Relaxed structures from a DFT study of the reaction O-Si(SiCl3)Cl2* + H2O → O-SiCl2(OH)* + SiHCl3 (co-reactant's ligand exchange; following O-H* + Si2Cl6 → O-Si(SiCl3)Cl2* + HCl; the grafted Si is bonded to one O of the surface; SiCl3 = trichlorosilyl) on α-cristobalite SiO2(101) with 4.9 single silanols per nm²

They can include metastable forms, forms that only their symmetry keeps from distorting, and reference structures, such as a clean host or a free molecule. Many lattices were held, and may come from another functional. Learned potentials proposed many of the starting structures, and made any amorphous part.

A slab (2 Cl, 16 H, 65 O and 33 Si atoms), relaxed in r2SCAN+rVV10 with the first 40 atoms held:
116
Lattice="12.8567 0 0 -2.0524 12.6918 0 0 0 25" pbc="T T F"
H 7.08 2.814 6
H 3.353 5.987 6
H -0.375 9.16 6
H 8.755 12.333 6
H 1.73 0.184 6.474
H 10.859 3.357 6.474
H 7.132 6.53 6.474
H 3.405 9.703 6.474
O 5.86 1.102 7.332
O 2.133 4.275 7.332
O 11.262 7.448 7.332
O 7.535 10.621 7.332
Si 6.589 2.542 7.355
Si 2.862 5.715 7.355
Si -0.866 8.888 7.355
Si 8.264 12.061 7.355
Si 2.254 0.294 7.843
O 9.266 0.518 7.774
Si 11.383 3.467 7.843
O 5.539 3.691 7.774
Si 7.656 6.64 7.843
O 1.812 6.864 7.774
Si 3.929 9.813 7.843
O 10.942 10.037 7.774
O 0 2.816 7.898
O 9.129 5.989 7.898
O 5.402 9.162 7.898
O 1.675 12.335 7.898
Si 5.232 0.017 8.345
O 2.383 1.84 8.29
Si 1.505 3.19 8.345
O 11.512 5.013 8.29
Si 10.634 6.363 8.345
O 7.785 8.186 8.29
Si 6.907 9.536 8.345
O 4.058 11.358 8.29
O 7.806 2.577 8.414
O 4.078 5.75 8.414
O 0.351 8.923 8.414
O 9.48 12.096 8.414
Si 9.11 1.722 8.847
O 10.409 2.679 8.864
Si 5.379 4.893 8.854
O 6.679 5.851 8.865
Si 1.649 8.065 8.851
O 2.955 9.018 8.869
Si 10.776 11.237 8.852
O -0.773 12.188 8.867
O 5.257 0.623 9.844
O 1.542 3.836 9.822
O 10.672 7.021 9.815
O 6.907 10.159 9.835
O 8.946 1.149 10.346
O 1.436 7.481 10.343
O 10.53 10.665 10.341
O 5.197 4.319 10.355
O 0.145 2.125 11.228
O 9.184 5.365 11.194
Si 9.99 6.769 11.248
Si 4.605 0.389 11.301
Si 0.888 3.563 11.266
O 5.462 8.546 11.331
Si 6.274 9.95 11.302
O 1.748 11.677 11.301
O 3.602 1.613 11.627
O -0.16 4.746 11.604
O 8.978 7.975 11.59
O 5.285 11.181 11.644
Si 9.452 1.402 11.864
Si 5.685 4.525 11.888
Si 1.915 7.665 11.877
Si 11.063 10.834 11.861
O -0.327 10.178 11.981
O 10.909 0.766 12.123
O 7.161 3.921 12.126
O 3.39 7.042 12.086
O 9.578 2.972 12.214
Si 8.706 4.324 12.347
O 5.793 6.095 12.266
O 2.047 9.222 12.287
O -1.641 12.392 12.265
O 5.767 0.414 12.433
Si 12.467 1.097 12.373
O 2.05 3.606 12.392
O 11.147 6.752 12.379
Si 4.918 7.444 12.387
O 7.451 9.964 12.406
Si 1.185 10.592 12.371
Si -0.399 5.877 12.742
O 8.378 0.673 12.819
Si 3.369 2.745 12.765
O 4.644 3.739 12.844
O 0.878 6.868 12.83
Si 8.756 9.077 12.761
O 10.04 10.059 12.847
Si 5.094 12.332 12.767
O -0.155 1.79 13.829
O 8.936 5.018 13.804
O 5.011 8.052 13.907
O 1.303 11.234 13.852
H 0.746 1.729 14.181
O 3.008 2.056 14.193
H 9.839 4.964 14.153
O -0.763 5.162 14.159
O 8.405 8.334 14.163
O 5.006 11.655 14.225
H -0.384 4.292 14.33
H 8.739 7.438 14.291
H 5.9 8.159 14.277
H 3.513 1.285 14.479
H 1.794 10.689 14.492
H 3.729 9.098 14.798
O 3.314 9.857 15.257
Si 4.349 11.07 15.561
Cl 3.259 12.518 16.475
Cl 5.856 10.444 16.759

A slab (2 Cl, 16 H, 65 O and 33 Si atoms), relaxed in r2SCAN+rVV10 with the first 40 atoms held:
116
Lattice="12.8567 0 0 -2.0524 12.6918 0 0 0 25" pbc="T T F"
H 7.08 2.814 6
H 3.353 5.987 6
H -0.375 9.16 6
H 8.755 12.333 6
H 1.73 0.184 6.474
H 10.859 3.357 6.474
H 7.132 6.53 6.474
H 3.405 9.703 6.474
O 5.86 1.102 7.332
O 2.133 4.275 7.332
O 11.262 7.448 7.332
O 7.535 10.621 7.332
Si 6.589 2.542 7.355
Si 2.862 5.715 7.355
Si -0.866 8.888 7.355
Si 8.264 12.061 7.355
Si 2.254 0.294 7.843
O 9.266 0.518 7.774
Si 11.383 3.467 7.843
O 5.539 3.691 7.774
Si 7.656 6.64 7.843
O 1.812 6.864 7.774
Si 3.929 9.813 7.843
O 10.942 10.037 7.774
O 0 2.816 7.898
O 9.129 5.989 7.898
O 5.402 9.162 7.898
O 1.675 12.335 7.898
Si 5.232 0.017 8.345
O 2.383 1.84 8.29
Si 1.505 3.19 8.345
O 11.512 5.013 8.29
Si 10.634 6.363 8.345
O 7.785 8.186 8.29
Si 6.907 9.536 8.345
O 4.058 11.358 8.29
O 7.806 2.577 8.414
O 4.078 5.75 8.414
O 0.351 8.923 8.414
O 9.48 12.096 8.414
Si 9.111 1.724 8.846
Si 1.643 8.063 8.85
Si 10.779 11.238 8.848
O 10.41 2.68 8.863
Si 5.378 4.892 8.858
O 6.679 5.85 8.865
O 2.954 9.012 8.871
O -0.771 12.189 8.868
O 5.283 0.613 9.85
O 1.551 3.837 9.819
O 10.667 7.029 9.814
O 6.91 10.126 9.85
O 8.959 1.155 10.347
O 1.36 7.489 10.33
O 10.553 10.667 10.342
O 5.202 4.312 10.357
O 0.166 2.103 11.21
O 9.214 5.351 11.191
Si 4.652 0.353 11.312
Si 0.907 3.543 11.262
Si 10.02 6.752 11.258
Si 6.309 9.921 11.332
O 1.828 11.622 11.294
O 5.517 8.522 11.436
O 3.622 1.552 11.644
O -0.153 4.707 11.617
O 9.004 7.946 11.647
O 5.329 11.161 11.668
Si 1.93 7.608 11.838
Si -1.737 10.841 11.847
Si 9.474 1.404 11.863
Si 5.692 4.512 11.892
O 3.4 6.955 11.862
O -0.277 10.173 11.967
O 10.93 0.757 12.116
O 7.178 3.911 12.108
O 9.601 2.971 12.228
Si 8.717 4.318 12.344
O 5.782 6.068 12.301
O 2.07 9.156 12.299
O -1.6 12.394 12.263
Si 12.487 1.09 12.363
O 2.075 3.571 12.379
O 11.191 6.739 12.372
Si 4.858 7.397 12.413
O 7.522 9.98 12.41
Si 1.248 10.543 12.351
O 5.796 0.367 12.463
Si -0.37 5.846 12.748
O 8.396 0.682 12.815
Si 3.388 2.706 12.76
O 4.67 3.685 12.839
O 0.926 6.811 12.83
Si 8.828 9.097 12.765
O 10.113 10.065 12.848
Si 5.137 12.309 12.79
O -0.139 1.786 13.82
O 8.93 5.032 13.797
O 1.385 11.249 13.813
O 4.661 7.893 13.921
H 0.769 1.752 14.157
O 3.012 2.018 14.189
H 9.831 4.985 14.152
O -0.752 5.146 14.168
O 8.557 8.423 14.234
H -0.397 4.264 14.335
H 8.632 7.461 14.298
O 5.081 11.637 14.265
H 3.476 1.206 14.422
H 5.278 8.462 14.421
H 1.45 10.677 14.582
H 7.194 9.178 15.062
O 6.304 9.51 15.314
Si 6.032 11.102 15.455
Cl 7.815 12.075 15.475
Cl 5.031 11.426 17.183

A slab (2 Cl, 16 H, 65 O and 33 Si atoms), relaxed in r2SCAN+rVV10 with the first 40 atoms held:
116
Lattice="12.8567 0 0 -2.0524 12.6918 0 0 0 25" pbc="T T F"
H 7.08 2.814 6
H 3.353 5.987 6
H -0.375 9.16 6
H 8.755 12.333 6
H 1.73 0.184 6.474
H 10.859 3.357 6.474
H 7.132 6.53 6.474
H 3.405 9.703 6.474
O 5.86 1.102 7.332
O 2.133 4.275 7.332
O 11.262 7.448 7.332
O 7.535 10.621 7.332
Si 6.589 2.542 7.355
Si 2.862 5.715 7.355
Si -0.866 8.888 7.355
Si 8.264 12.061 7.355
Si 2.254 0.294 7.843
O 9.266 0.518 7.774
Si 11.383 3.467 7.843
O 5.539 3.691 7.774
Si 7.656 6.64 7.843
O 1.812 6.864 7.774
Si 3.929 9.813 7.843
O 10.942 10.037 7.774
O 0 2.816 7.898
O 9.129 5.989 7.898
O 5.402 9.162 7.898
O 1.675 12.335 7.898
Si 5.232 0.017 8.345
O 2.383 1.84 8.29
Si 1.505 3.19 8.345
O 11.512 5.013 8.29
Si 10.634 6.363 8.345
O 7.785 8.186 8.29
Si 6.907 9.536 8.345
O 4.058 11.358 8.29
O 7.806 2.577 8.414
O 4.078 5.75 8.414
O 0.351 8.923 8.414
O 9.48 12.096 8.414
Si 9.108 1.721 8.851
O 10.41 2.677 8.865
Si 5.377 4.891 8.855
O 6.679 5.848 8.866
Si 1.648 8.066 8.851
O 2.956 9.016 8.87
Si 10.778 11.238 8.851
O -0.772 12.19 8.867
O 5.266 0.632 9.837
O 1.548 3.838 9.819
O 10.658 7.014 9.821
O 6.921 10.158 9.835
O 1.417 7.501 10.348
O 10.558 10.669 10.345
O 8.934 1.156 10.354
O 5.183 4.31 10.351
O 0.138 2.12 11.207
O 9.204 5.335 11.209
Si 4.622 0.37 11.29
Si 0.889 3.555 11.259
Si 9.996 6.748 11.263
O 5.509 8.504 11.307
Si 6.294 9.923 11.301
O 1.794 11.64 11.275
O 3.591 1.568 11.621
O -0.156 4.735 11.601
O 8.978 7.943 11.634
O 5.281 11.136 11.64
Si 9.439 1.378 11.878
Si 5.669 4.501 11.886
Si 1.917 7.654 11.878
Si 11.084 10.848 11.867
O 3.392 7.018 12.035
O -0.302 10.206 12.019
O 10.908 0.757 12.112
O 7.15 3.902 12.106
O 9.55 2.942 12.264
O 5.766 6.062 12.288
O 2.051 9.203 12.332
O -1.632 12.407 12.273
O 5.786 0.404 12.414
Si 12.46 1.105 12.362
O 2.051 3.581 12.384
Si 8.689 4.305 12.358
O 11.165 6.739 12.381
Si 4.918 7.433 12.366
O 7.473 9.957 12.403
Si 1.223 10.592 12.376
Si -0.387 5.858 12.748
O 8.391 0.604 12.832
Si 3.36 2.704 12.754
O 4.637 3.695 12.839
O 0.894 6.846 12.837
Si 8.783 9.078 12.777
O 10.058 10.069 12.841
Si 5.086 12.283 12.765
O -0.172 1.82 13.81
O 8.879 5.02 13.812
O 5.091 8.139 13.821
O 1.373 11.311 13.829
H 0.727 1.763 14.168
O 2.997 1.996 14.175
H 9.773 4.991 14.18
O -0.74 5.134 14.162
O 8.507 8.397 14.224
O 4.892 11.591 14.205
H -0.423 4.23 14.286
H 8.552 7.435 14.28
H 3.39 1.132 14.351
H 1.856 10.838 14.519
H 4.519 7.881 14.551
H 6.754 9.368 15.076
Si 5.175 10.917 15.629
O 6.494 10.023 15.741
Cl 3.47 9.816 16.058
Cl 5.31 12.35 17.046

A slab (2 Cl, 16 H, 65 O and 33 Si atoms), relaxed in r2SCAN+rVV10 with the first 40 atoms held:
116
Lattice="12.8567 0 0 -2.0524 12.6918 0 0 0 25" pbc="T T F"
H 7.08 2.814 6
H 3.353 5.987 6
H -0.375 9.16 6
H 8.755 12.333 6
H 1.73 0.184 6.474
H 10.859 3.357 6.474
H 7.132 6.53 6.474
H 3.405 9.703 6.474
O 5.86 1.102 7.332
O 2.133 4.275 7.332
O 11.262 7.448 7.332
O 7.535 10.621 7.332
Si 6.589 2.542 7.355
Si 2.862 5.715 7.355
Si -0.866 8.888 7.355
Si 8.264 12.061 7.355
Si 2.254 0.294 7.843
O 9.266 0.518 7.774
Si 11.383 3.467 7.843
O 5.539 3.691 7.774
Si 7.656 6.64 7.843
O 1.812 6.864 7.774
Si 3.929 9.813 7.843
O 10.942 10.037 7.774
O 0 2.816 7.898
O 9.129 5.989 7.898
O 5.402 9.162 7.898
O 1.675 12.335 7.898
Si 5.232 0.017 8.345
O 2.383 1.84 8.29
Si 1.505 3.19 8.345
O 11.512 5.013 8.29
Si 10.634 6.363 8.345
O 7.785 8.186 8.29
Si 6.907 9.536 8.345
O 4.058 11.358 8.29
O 7.806 2.577 8.414
O 4.078 5.75 8.414
O 0.351 8.923 8.414
O 9.48 12.096 8.414
Si 9.108 1.721 8.85
O 10.409 2.677 8.866
Si 5.378 4.892 8.855
O 6.68 5.848 8.866
Si 1.65 8.066 8.856
O 2.955 9.02 8.867
Si 10.778 11.238 8.851
O -0.773 12.19 8.868
O 5.256 0.645 9.83
O 1.533 3.837 9.822
O 10.669 7.013 9.818
O 6.915 10.157 9.836
O 10.547 10.665 10.343
O 8.935 1.151 10.352
O 5.191 4.308 10.351
O 1.443 7.513 10.361
O 0.102 2.156 11.236
O 9.172 5.369 11.211
Si 9.978 6.775 11.249
Si 4.588 0.405 11.275
Si 0.866 3.585 11.264
O 5.456 8.539 11.316
Si 6.265 9.941 11.296
O 1.744 11.684 11.265
O 3.572 1.618 11.597
O -0.166 4.782 11.597
O 8.971 7.991 11.571
O 5.276 11.182 11.615
Si 9.425 1.398 11.876
Si 5.662 4.528 11.888
Si 1.919 7.695 11.901
Si 11.056 10.856 11.868
O -0.331 10.219 12.036
O 10.885 0.772 12.148
O 7.139 3.923 12.141
O 3.386 7.068 12.115
O 9.543 2.967 12.233
O 5.771 6.095 12.253
O 2.034 9.254 12.327
O -1.659 12.42 12.255
O 5.754 0.437 12.398
Si 12.442 1.119 12.378
O 2.027 3.615 12.392
Si 8.682 4.328 12.358
O 11.129 6.77 12.386
Si 4.922 7.462 12.413
O 7.435 9.959 12.413
Si 1.192 10.631 12.373
Si 3.343 2.741 12.746
Si -0.407 5.906 12.741
Si 5.058 12.32 12.738
O 8.358 0.65 12.836
O 4.618 3.732 12.837
O 0.863 6.901 12.839
Si 8.752 9.082 12.754
O 10.021 10.085 12.843
O -0.172 1.798 13.841
O 8.916 5.016 13.821
O 1.337 11.373 13.815
O 5.049 8.067 13.909
H 9.83 4.988 14.145
H 0.742 1.769 14.162
O 2.984 2.01 14.157
O -0.775 5.183 14.156
H 8.705 7.387 14.217
O 8.459 8.319 14.157
O 4.862 11.608 14.172
H 3.365 1.137 14.312
H -0.369 4.328 14.339
H 5.929 8.252 14.26
H 1.809 10.919 14.525
Si 4.971 11.433 15.757
Cl 6.597 10.294 16.173
Cl 3.285 10.49 16.397
H 7.862 0.677 16.516
O 7.064 0.143 16.559

A slab (2 Cl, 16 H, 65 O and 33 Si atoms), relaxed in r2SCAN+rVV10 with the first 40 atoms held:
116
Lattice="12.8567 0 0 -2.0524 12.6918 0 0 0 25" pbc="T T F"
H 7.08 2.814 6
H 3.353 5.987 6
H -0.375 9.16 6
H 8.755 12.333 6
H 1.73 0.184 6.474
H 10.859 3.357 6.474
H 7.132 6.53 6.474
H 3.405 9.703 6.474
O 5.86 1.102 7.332
O 2.133 4.275 7.332
O 11.262 7.448 7.332
O 7.535 10.621 7.332
Si 6.589 2.542 7.355
Si 2.862 5.715 7.355
Si -0.866 8.888 7.355
Si 8.264 12.061 7.355
Si 2.254 0.294 7.843
O 9.266 0.518 7.774
Si 11.383 3.467 7.843
O 5.539 3.691 7.774
Si 7.656 6.64 7.843
O 1.812 6.864 7.774
Si 3.929 9.813 7.843
O 10.942 10.037 7.774
O 0 2.816 7.898
O 9.129 5.989 7.898
O 5.402 9.162 7.898
O 1.675 12.335 7.898
Si 5.232 0.017 8.345
O 2.383 1.84 8.29
Si 1.505 3.19 8.345
O 11.512 5.013 8.29
Si 10.634 6.363 8.345
O 7.785 8.186 8.29
Si 6.907 9.536 8.345
O 4.058 11.358 8.29
O 7.806 2.577 8.414
O 4.078 5.75 8.414
O 0.351 8.923 8.414
O 9.48 12.096 8.414
Si 5.372 4.891 8.85
Si 9.108 1.722 8.852
O 10.41 2.677 8.866
O 6.681 5.841 8.868
Si 1.652 8.067 8.854
O 2.955 9.022 8.866
Si 10.778 11.238 8.852
O -0.772 12.189 8.867
O 5.274 0.645 9.829
O 1.535 3.838 9.821
O 10.683 6.976 9.836
O 6.926 10.155 9.837
O 5.129 4.298 10.332
O 10.547 10.673 10.346
O 8.928 1.171 10.361
O 1.461 7.512 10.358
O 0.123 2.135 11.222
O 1.767 11.659 11.235
Si 4.61 0.379 11.27
Si 0.883 3.568 11.267
O 9.195 5.345 11.264
Si 10.031 6.736 11.288
O 5.521 8.478 11.294
Si 6.295 9.899 11.299
O 3.584 1.577 11.603
O -0.151 4.753 11.624
O 9.03 7.962 11.601
O 5.279 11.112 11.642
Si 9.42 1.377 11.89
Si 5.647 4.474 11.854
Si 1.951 7.692 11.893
Si 11.071 10.854 11.867
O 7.12 3.822 11.994
O -0.314 10.211 12.011
O 10.892 0.765 12.124
O 3.421 7.064 12.096
O 9.51 2.934 12.321
Si 8.626 4.287 12.342
O 5.792 6.03 12.251
O 2.063 9.251 12.323
Si 1.21 10.619 12.349
O -1.647 12.414 12.271
O 5.773 0.39 12.396
Si 12.446 1.113 12.368
O 2.052 3.581 12.384
O 11.174 6.712 12.428
Si 4.966 7.415 12.395
O 7.467 9.923 12.414
Si 5.068 12.267 12.749
O 8.374 0.584 12.835
Si 3.354 2.698 12.751
O 4.635 3.683 12.841
Si -0.339 5.872 12.79
O 0.9 6.91 12.832
Si 8.792 9.062 12.766
O 10.051 10.078 12.851
O -0.202 1.814 13.826
O 8.736 5.054 13.78
O 1.346 11.381 13.786
O 5.116 8.026 13.888
H 0.708 1.829 14.159
O 3.003 1.959 14.16
O -0.482 5.171 14.239
H 6.007 8.172 14.231
O 8.494 8.311 14.176
O 4.86 11.572 14.191
H 3.307 1.046 14.255
H -0.569 4.211 14.256
H 8.835 7.412 14.264
H 1.771 10.905 14.511
H 8.551 4.552 14.578
Si 4.914 11.249 15.745
Cl 6.543 10.136 16.208
Cl 3.253 10.153 16.236
O 4.916 12.653 16.547
H 5.007 12.641 17.502
